Computed values

When the (010) surface of Ti3WCN (space group Imm2) (6.4 Å film) is calculated with DFT (PBE), the E_surf is 1.97 J/m2.